Computed values

According to r²SCAN, TaScCa₂O₆ (No. 14) (at 300 kelvin) has a median free path (heat carriers) of 36 nm, a median speed (heat carriers) of 3.5 km/s and a median lifetime (heat carriers) of 8.3 ps.